With PBEsol ΔSCF on r2SCAN+rVV10 geometries, we obtain for a C atom (in a molecule with no bond to the surface; bonded to H and 2 C; one of 5 alike) of intact adsorbed SiPh(OMe)3 on α-cristobalite SiO2(101) with 4.9 single silanols per nm² (coverage 0.61 per nm²) (remark: not checked against measurements) a core-level C 1s binding-energy shift (relative to C bonded to H and 2 C in gaseous SiPh(OMe)3, 1.39 and 1.39 Å from its heavy neighbours) of 0.74 eV.